Computed values

compound	space group	system	method	remark	result
tungsten carbide (WC)	P-6m2, no. 187	random substitution of tungsten by tantalum, 11.8 per 100 lattice sites, or 24% of the W sites	PBEsol	-	g(EF), electronic density of states per atom at the Fermi level 0.37 states/(eV atom)
gaseous AlH3(AsH3)	-	name: (arsine)trihydridoaluminium	G0W0@ωB97X-D3(BJ)//ωB97X-D3(BJ)	not checked against measurements	negative of the energy of occupied level 2 relative to vacuum, counted from the highest, degenerate levels grouped 11.2 eV; negative of the energy of occupied level 3 relative to vacuum, counted from the highest, degenerate levels grouped 14.5 eV; negative of the energy of occupied level 4 relative to vacuum, counted from the highest, degenerate levels grouped 14.6 eV; negative of the energy of occupied level 5 relative to vacuum, counted from the highest, degenerate levels grouped 22.1 eV
clean Pt(111) surface	-	surface Pt atom (bonded to 9 Pt, and to F of the adsorbate; level with the adsorbate-free surface's top heavy atom) beside the adsorbed product of the step MoF6 → MoF5* + F*, coverage 0.94 per nm²	r²SCAN on r²SCAN+rVV10 geometries	the program warned about the relaxation's electronic state; the product may have lower forms	Pt Bader charge (ground state) 0.30 e; Q_Bader of Pt (final state, incl. core-hole charge) 0.28 e
amorphous SiO2 with a surface OH density of 4.1 nm⁻²	-	band of the twist of CH2 bonded to C and N (mixed with the rock of CH3 bonded to C; the lower in wavenumber of 2 such; one mode per cell) at the reacting site before the step O-H* + (O)2Hf(NEtMe)2* → (O)3Hf(NEtMe)* + HNEtMe (earlier: Hf(NEtMe)4 binds at O-H and loses NEtMe as HNEtMe, then the grafted group loses NEtMe as HNEtMe to another O-H), 1.5 nm² cell	PBEsol	not checked against measurements; one small patch, and a learned potential made the glass	infrared band strength per cell for out-of-plane polarisation 0.8 km/mol
amorphous indium gallium zinc oxide with an atomic ratio of In:Ga:Zn = 3:1:1	-	O atom (neighbours Zn at 1.88 Å (which has 4 O), Zn at 1.97 Å (4 O), In at 2.09 Å (5 O)), defect-free, quenched sample 6, 1 eV broadening, energy scale calibrated to ZnO's measured peak	r²SCAN with half a core hole	not checked against measurements; a learned potential made the glass	O K-edge absorption cross section at the 1st of 4 peaks 0.76 Mb; σ_peak (O K-edge, 2nd of 4 peaks) 0.92 Mb; O K-edge XAS peak height (absolute cross section, 3rd of 4 peaks) 0.93 Mb; σ_peak (O K-edge, peak 4 of 4) 0.78 Mb
reaction Hf(CH3O)(MeCp)2(CH3)(NH)* → Hf(CH3O)(MeCp)2(CH3)* + NH* on Hf/N-terminated HfN(100)	-	-	harmonic transition-state theory on RPBE//rev-vdW-DF2	-	log10(kf/s⁻¹) at 200 °C -11.7; log10(kf/s⁻¹) at 300 °C -7.5; log10(kf/s⁻¹) at 400 °C -4.5; log10 of the reverse rate constant in s⁻¹ at 300 °C, per site at unit coverages -2.8
wurtzite AlN	-	Ge_Al–O_N center, charge +1, spin 1/2, about Cs symmetry, nucleus: Al with 4 N at 1.87 to 1.90 Å, 6.31 Å from the atom with the most spin, mean of 2 alike	HSE06	this charge is never the stable one; rough, as it's sensitive to the k-mesh; the isotropic part lacks core polarization	smallest-magnitude principal component of A(²⁷Al) 5.84 MHz; principal ²⁷Al hyperfine coupling of second-largest magnitude 6.19 MHz; largest-magnitude principal component of A(²⁷Al) 6.36 MHz
monoclinic Ga2O3	-	S_O, threefold (two octahedral Ga neighbors) O site, charge +2, S relaxed off the site	r2SCAN	-	S off-site displacement Δr 0.68 Å
bixbyite In2O3	Ia-3	Be on In's site, charge +1, spin 1, on the In site with 6 O at a mean 2.19 Å, about C1 symmetry, nucleus: In with 6 O at 2.14 to 2.32 Å, 2.14 Å from the atom with the most spin	HSE06	a lower, rearranged state exists; the isotropic part lacks core polarization	isotropic hyperfine coupling constant a_iso for ¹¹⁵In -63.2 MHz; b(¹¹⁵In) (A∥ = a + 2b) -1.40 MHz
(111)-oriented Si slab with one Si-H bond per top atom, to which 3.5 HCl per nm² is then added	-	recoil ejection of Cl from the surface, kick along the outward normal to the Cl atom, which has 1 Cl-Si bond to the surface and is outermost, 1.15 nm² cell at 0 K, one trajectory after a recoil of 4.271 eV, the departing fragment being the kicked atoms with any ligands that hung on them, less any that have broken away	r²SCAN molecular dynamics	-	Δz_frag at t = 10.65 fs 0.50 Å; Δz_frag at t = 23.34 fs 1.02 Å; Δz_frag at t = 38.74 fs 1.51 Å; Δz_frag at t = 71.74 fs 2.01 Å; Δz_frag at t = 124.54 fs 2.51 Å; Δz_frag at t = 210.34 fs 3.00 Å
Si0.5Ge0.5(100) passivated with OH on the Si end and H on the Ge end of every dimer, switching sides from one dimer to the next in the row	-	C atom (in C8H26N4Sn; bonded to 3 H and N; one of 8 alike) of reacted Sn(NMe2)4 (turned into C8H26N4Sn (with H2 from the slab, on Ge)), coverage 0.82 per nm²	r²SCAN ΔSCF on r²SCAN+rVV10 geometries	its lab check passed, but had no case like this; one random arrangement of the alloy; other products may be lower	C 1s core ionization energy (relative to the vacuum level of the surface with no adsorbate, calibrated using one experimental peak) 290.10 eV
In-Zn-O in the amorphous phase (In:Zn at. ratio 2:1)	-	In atom (neighbours O at 2.05, 2.09, 2.10, 2.14 and 2.40 Å; nearest metal Zn at 2.95 Å; 3.5 Å from the defect) at interstitial H (charge +1; as a hydroxyl; nearest metals Zn at 2.4 Å, In at 2.6 Å, In at 2.8 Å, In at 2.8 Å and In at 3.4 Å)	r²SCAN ΔSCF	not checked against measurements; a learned potential made the glass; includes a lasting rearrangement of the glass; without the cell's charged background, about 0.2 eV higher per unit of positive charge	In 3d core-level shift (CLS) from the mean In binding energy in the pristine film 0.16 eV
single C adatom on clean GaAs(110)	-	-	PBEsol	not checked against measurements; the adatom is metastable, as it's lower once it enters or rearranges the surface	adsorption energy relative to the free atom (negative = bound) -4.726 eV
hafnium zirconium oxide (HfZrO4)	Pc, no. 7	F_O–La_Hf center, an ordered alloy, in its lowest form at each charge	DD-r²SCAN	not checked against measurements	V_rel (q = 0) 13.7 Å³; rate of change of formation energy with (001) in-plane biaxial tensile strain at charge 0 -264 meV/%; dE_f/dε (uniaxial stress ∥ [100], tensile ε > 0, q = 0) -71 meV/%
In-Zn-O in the amorphous phase (In:Zn at. ratio 1:5)	-	In atom (bonded to 5 O; 2.59 Å from the defect) at two interstitial H from a split H2 (charge 0; as one H on metal and a hydroxyl; the metals nearest to either H are Zn at 1.6 Å, Zn at 2.4 Å, Zn at 2.5 Å, In at 2.6 Å and In at 2.7 Å)	r2SCAN	such values missed their lab check, which had only other elements; a learned potential made the glass; includes a lasting rearrangement of the glass	¹¹⁵In C_Q 255 MHz; EFG asymmetry parameter η 0.42
titanium aluminum nitride (Ti2AlN)	P63/mmc, no. 194	O interstitial migration, in the fastest direction, within the (001) plane, under 1 bar each of H2O and H2, as if the solution stayed dilute and no compound formed	r²SCAN+rVV10 + harmonic transition-state theory on rescaled r²SCAN geometries and vibrations	not checked against measurements; one saddle of the network is mostly a move of host atoms, with an assumed prefactor; beyond the dilute limit, so only a formal value	base-10 logarithm of the permeability in atoms per meter per second at 100 °C 18.8; base-10 logarithm of the permeability in atoms per meter per second at 400 °C 19.5; base-10 logarithm of the permeability in atoms per meter per second at 800 °C 20.0
sinoite (Si2N2O)	-	Al_Si–Al_Si center, charge 0, spin 1, about C1 symmetry, nucleus: O with 2 Si at 1.61 to 1.64 Å, 4.54 Å from the atom with the most spin	r²SCAN on HSE06 geometries	in a test radical the isotropic part was over 25% off the all-electron value	¹⁷O Fermi contact term -4.76 MHz; axial component of the ¹⁷O hyperfine tensor, (A∥ − A_iso)/2 -2.44 MHz
reactant complex of the gas-phase abstraction Ni(dmap)2 + CH3 → Ni(CH3N(CH3)CH2C(CH3)O)(dmap) + CH4	-	doublet; dmap: 1-dimethylamino-2-propoxide	ωB97M-V//ωB97X-D3(BJ)	not checked against measurements	enthalpy minus the summed enthalpies of the isolated reactants, all at 298 K -46.6 kJ/mol
Cu-Al compound Cu2Al3	P-3m1, no. 164	unsupported (0001) film with a thickness of 2.99 nm, made, 30 atomic layers, both faces Al-terminated and cut 0.95 Å above the next Cu layer, 300 K, current along [1-100]	PBEsol on rescaled r²SCAN geometries	not checked against measurements; run without spin, though it may be magnetic	ballistic electrical conductance per unit transverse length 23.9 G₀/nm; ballistic conductance per unit cross-sectional area 0.619 ×10¹⁵ S/m²; Sharvin conductance per unit area relative to the bulk value 1.05; σ/σ_bulk (same constant τ) 0.826
hexagonal 2H-MoS2 (P63/mmc) with Mo sites 4.17% occupied by Re (7.7×10²⁰ dopants/cm³)	-	bulk layered crystal, periodic array of neutral dopants, at the undoped r2SCAN+rVV10 lattice, no spin-orbit coupling	HSE06 on r²SCAN+rVV10 geometries	this method missed its lab check; the sampled k-points may miss some valleys	optical effective mass of the conduction electrons 0.667 m_0; ħω_p 1.26 eV
intermediate in the aqueous oxidation of the Si-As bond of SiF3-AsH2 (a cluster model of arsenic-doped silicon) by HO2⁻	-	3 further explicit waters, etchant at 1 mol/L, multistep oxidation; at this point: adduct	ωB97M-V/SMD//B3LYP-D4	-	WBI of the Si–As bond to the leaving group 0.86; IAO charge on the central Si atom 1.71 e; charge of the departing As atom in the intrinsic atomic orbital basis -0.16 e; Si–O Wiberg index for the newly created bond 0.55
molybdenite (MoS2)	P63/mmc, no. 194	F_S–H_i center, 2H polytype, at the measured lattice, charge -1, Cs symmetry, atom: the defect's H, with 2 Mo and 1 F as neighbours	r2SCAN	-	largest eigenvalue of the on-site force-constant matrix (all other atoms held fixed) 5.58 eV/Å²; on-site force constant along the intermediate principal axis (all other atoms fixed) 4.55 eV/Å²; on-site force constant along the softest direction (all other atoms fixed) 2.75 eV/Å²; harmonic ZPE(H) − ZPE(D) 58 meV
AgCl surface with (100) orientation	-	reaction Ag(CO)* + CO(g) → Ag(CO)2* at a top Ag atom (originally bonded to 4 Cl), 1.81 nm² cell	ωB97M-V//r²SCAN+rVV10	not checked against measurements; a state may be metastable; the whole slab distorted, so it may not be the real surface	reaction energy ΔE for taking up the ligand 0.11 eV
SrF2 surface with (111) orientation	-	reaction Sr(PMe3)* + 2 F* → Sr vacancy + SrF2(PMe3)(g) at a top Sr atom (originally bonded to 7 F), 1.29 nm² cell	RPBE//r²SCAN+rVV10	not checked against measurements	E_des of the etch product 4.56 eV
Mo	Im-3m, no. 229	ordered substitutional alloy with Cu occupying 1/16 of the Mo sites, neutral Mo15Cu cell of symmetry Pm-3m	PBEsol	-	lattice constant a_avg expressed for the parent unit cell 3.119 Å
Al-Zr compound Al3Zr	I4/mmm, no. 139	N_i–V_Al center, vacancy on the 4c Al site, D023 structure	LAK + defect scattering theory	not checked against measurements	isotropic average of the dilute-limit defect resistivity per at.% 29.2 μΩ cm per at.%
indium gallium arsenide (InGaAs2)	-	Ga knock-on, CuAu-ordered zinc blende structure, bonded to 4 As, 144-atom cell at 0 K, kicked along [0.33 -1 -0.5], 25° from pointing at a bonded neighbour, on a line that passes 1.0 Å from the As atom 2.3 Å ahead, one trajectory after a recoil of 11.9 eV	r2SCAN	not checked against measurements	max. PE over trajectory frames (perfect lattice taken as zero) 9.71 eV
amorphous indium gallium zinc oxide with an atomic ratio of In:Ga:Zn = 4:1:1	-	In atom (bonded to 6 O at 2.11 to 2.32 Å), defect-free, quenched sample 7	HSE06 on r²SCAN geometries	such values missed their lab check, which had only other elements; a learned potential made the glass	¹¹⁵In C_Q 147 MHz
near-interface O interstitial in SiO2/Si(001)	-	2.8 Å into the Si from interface 1, bonded to 2 Si at charge 0	HSE06	one site in one model	net spin magnetic moment in charge state 0 0.00 μB; minimum bond length at the O atom (O–Si bond), charge state 0 1.621 Å; IAO partial charge on O (charge state 0) -0.91 e
amorphous Ga-Zn oxide (Ga:Zn = 1:2)	-	O atom (neighbours Ga at 1.86 Å (which has 4 O), Zn at 1.97 Å (4 O), Zn at 2.01 Å (4 O), Zn at 2.34 Å (4 O); 1.54 Å from the defect) at an O vacancy (charge +2; the missing O was bonded to 2 Ga and 2 Zn; nearest metals Zn at 1.6 Å, Zn at 2.1 Å, Ga at 2.4 Å, Ga at 2.9 Å and Zn at 3.1 Å), 1 eV broadening, energy scale calibrated to ZnO's measured peak	LAK with a full core hole on r²SCAN geometries	not checked against measurements; a learned potential made the glass; includes a lasting rearrangement of the glass	O K-edge absorption cross section at the 1st of 3 peaks 1.33 Mb; σ_peak (O K-edge, 2nd of 3 peaks) 0.75 Mb; O K-edge XAS peak height (absolute cross section, 3rd of 3 peaks) 0.50 Mb
*SiClI → *SiI + *Cl on the Si/Ti-terminated Ti5Si3(0001) facet	-	-	harmonic transition-state theory on optB88-vdW//rev-vdW-DF2	the same calculation in rev-vdW-DF2 missed its lab check on barriers; the program warned about an electronic state; no saddle, and the path may rise further	log10(kf/s⁻¹) at 200 °C 10.6; log10(kf/s⁻¹) at 300 °C 11.0; log10(kf/s⁻¹) at 400 °C 11.3; log10 of the reverse rate constant in s⁻¹ at 300 °C, per site at unit coverages 2.9
gas-phase adduct of MoI4 with SiH2Cl2 preceding the silylation step that forms Mo(SiHCl2)I3 and HI	-	triplet	ωB97X-D3(BJ)	-	interatomic distance R(Mo-I) for the bond cleaved during the reaction 2.53 Å; MBO of the Mo–I bond that breaks in the reaction 1.25; interatomic distance R(H-Si) for the bond cleaved during the reaction 1.47 Å; MBO of the H–Si bond that breaks in the reaction 0.94; Mo-Si bond distance (bond that forms during the reaction) 4.62 Å; molybdenum-silicon bond order from Mayer analysis for the bond that the reaction forms 0.00